Simulation summary

crystal & functional & molar activation entropy from infinitely separated reactants along the singlet reaction path at 1 bar and 298 K [J/(mol K)] & vibrational zero-point component of Δ‡H on the singlet PES referenced to the separated reactants [kJ/mol] \\
\hline
gas-phase conversion of ZrCl$_{4}$ to ZrCl$_{3}$I via protonolysis by HI with release of HCl & ωB97X-D3(BJ) & -132.7 & -2.6 \\